First-principles data

formula & case & theory & lattice parameter a [angstrom] & unit-cell edge length c [angstrom] & average bond length at the dopant site (4 nearest neighbors) [angstrom] & volume change per atom [%] \\
\hline
beta-GaS & Hg on the Ga site, 1 of 16 replaced & r2SCAN+D3(BJ) & 3.610 & 15.23 & 2.528 & -0.102 \\